Calculated properties

compound; space group; case; theory; remark; result
Ba1 Ga2 Ni1(10-10) surface; R-3m, rhombohedral; 7.2 Å slab; BEEF-vdW; -; density of states within about 0.2 eV of the Fermi level 0.845 states/eV per atom
Cr2 Pt8 V1(001) surface; Immm, orthorhombic; 11.5 Å slab; vdW-DF2; -; "density of states within about 0.2 eV of the Fermi level 0.941 states/eV per atom; spin polarisation near the Fermi level 25.27 %; largest spin moment on one atom 2.926 μB"
Al1 Cu4(101) surface; I4/m, tetragonal; 9.2 Å slab; DFT-PBEsol; -; density of states within about 0.2 eV of the Fermi level 0.307 states/eV per atom
ZrNiAl-type LaPdSn(10-10) surface; -; 13.1 Å slab; DFT-PBEsol; -; density of states within about 0.2 eV of the Fermi level 0.519 states/eV per atom
Ag1 Sb3(10-10) surface; R-3m, rhombohedral; 12.1 Å slab; DFT-r2SCAN; -; density of states within about 0.2 eV of the Fermi level 0.316 states/eV per atom
Ca2 Cu1 Pd2; Immm, orthorhombic; -; DFT-HSE06; -; density of states within about 0.2 eV of the Fermi level 0.263 states/eV per atom
Sc2CrC2; C2/m; -; DFT-HSE06; -; density of states within about 0.2 eV of the Fermi level 0.447 states/eV per atom
Ni5SnSe2; I4/mmm; -; HSEsol; -; density of states within about 0.2 eV of the Fermi level 0.426 states/eV per atom
C4 Hf3 W1(010) surface; C2/m, monoclinic; 8.0 Å slab; DFT-HSE06; -; density of states within about 0.2 eV of the Fermi level 0.236 states/eV per atom
Mo1 W2(001) surface; Cmcm, orthorhombic; 4.5 Å slab; DFT-r2SCAN; doubtful; density of states within about 0.2 eV of the Fermi level 0.858 states/eV per atom
Sc4Zn; I4/mmm; -; GAM; -; density of states within about 0.2 eV of the Fermi level 1.329 states/eV per atom
Mo2 Nb3 W1(010) surface; Cm, monoclinic; 9.6 Å slab; DFT-PBEsol; -; density of states within about 0.2 eV of the Fermi level 1.092 states/eV per atom
Co2Pt2NiAl; P4mm; (110) surface, 3.8 Å film; DFT-r2SCAN; doubtful; "density of states within about 0.2 eV of the Fermi level 0.704 states/eV per atom; spin polarisation near the Fermi level -40.72 %"
BaAu4As2; C2/m; -; HISS; -; density of states within about 0.2 eV of the Fermi level 0.180 states/eV per atom
Co1 Ni2 Pt3(010) surface; C2/m, monoclinic; 8.0 Å slab; DFT-r2SCAN; -; "density of states within about 0.2 eV of the Fermi level 0.805 states/eV per atom; spin polarisation near the Fermi level -69.45 %; largest spin moment on one atom 2.205 μB"
BaCu2Si; Pmmn; (100) surface, 12.5 Å film; DFT-r2SCAN; doubtful; density of states within about 0.2 eV of the Fermi level 0.303 states/eV per atom
La4YIn5; P4/mmm; (101) surface, 11.2 Å film; DFT-HSE06; -; density of states within about 0.2 eV of the Fermi level 0.672 states/eV per atom
Si10 V1 W4(010) surface; Fmmm, orthorhombic; 7.8 Å slab; DFT-HSE06; -; density of states within about 0.2 eV of the Fermi level 0.460 states/eV per atom
Ir4 Ru1(100) surface; I4/m, tetragonal; 15.1 Å slab; DFT-r2SCAN; -; density of states within about 0.2 eV of the Fermi level 1.059 states/eV per atom
Au1 Ga1 Mg2 Sr1(100) surface; I4mm, tetragonal; 8.9 Å slab; DFT (LDA); -; density of states within about 0.2 eV of the Fermi level 0.694 states/eV per atom
Pd3 Ti1(100) surface; I4/mmm, tetragonal; 7.7 Å slab; DFT-r2SCAN; -; density of states within about 0.2 eV of the Fermi level 0.575 states/eV per atom
Mo2 Sb3(100) surface; C2/m, monoclinic; 11.8 Å slab; DFT-r2SCAN; -; density of states within about 0.2 eV of the Fermi level 0.447 states/eV per atom
Al3 Cu1 Pd4(110) surface; P4/mmm, tetragonal; 10.7 Å slab; DFT-HSE06; doubtful; density of states within about 0.2 eV of the Fermi level 0.225 states/eV per atom
Al3 Co2(101) surface; I4/mmm, tetragonal; 8.6 Å slab; DFT (LDA); -; "density of states within about 0.2 eV of the Fermi level 0.603 states/eV per atom; spin polarisation near the Fermi level -12.37 %; largest spin moment on one atom 0.788 μB"
Hf1 Nb2 Si2; -; slab model of the (100) surface, ~10 Å thick, indexed on the ordered crystal's axes, outermost Nb replaced by Zr; mBEEF; -; density of states within about 0.2 eV of the Fermi level 0.644 states/eV per atom
ScZrRuGa; P4mm; (110) surface, 4.6 Å film; rev-vdW-DF2; doubtful; density of states within about 0.2 eV of the Fermi level 0.970 states/eV per atom
Co1 Mo1 Ru4(11-20) surface; P-6m2, hexagonal; 4.0 Å slab; DFT-PBEsol; -; "density of states within about 0.2 eV of the Fermi level 1.192 states/eV per atom; spin polarisation near the Fermi level -5.00 %; largest spin moment on one atom 1.439 μB"
Mg2 Sc1 Sn3(010) surface; Cmmm, orthorhombic; 14.3 Å slab; DFT-r2SCAN; -; density of states within about 0.2 eV of the Fermi level 0.402 states/eV per atom
Al1 Fe1 Hf1 Rh1; F-43m, cubic; -; DFT-PBEsol; -; "density of states within about 0.2 eV of the Fermi level 0.096 states/eV per atom; shear modulus (Hill average) 109.0 GPa; Young's modulus (Hill average) 277.1 GPa; elastic constant C11 353.5 GPa; elastic constant C12 125.8 GPa; elastic constant C44 105.9 GPa"
Pt1 Ta8(100) surface; I4/mmm, tetragonal; 4.8 Å slab; DFT-HSE06; -; density of states within about 0.2 eV of the Fermi level 0.741 states/eV per atom
Mg1 Sb1 Zr1; -; slab model of the (001) surface, ~7 Å thick, indexed on the ordered crystal's axes, outermost Mg replaced by Zn; WC; -; density of states within about 0.2 eV of the Fermi level 0.480 states/eV per atom
S2 Te2 Y3(001) surface; C2/m, monoclinic; 14.4 Å slab; HSEsol; -; density of states within about 0.2 eV of the Fermi level 0.226 states/eV per atom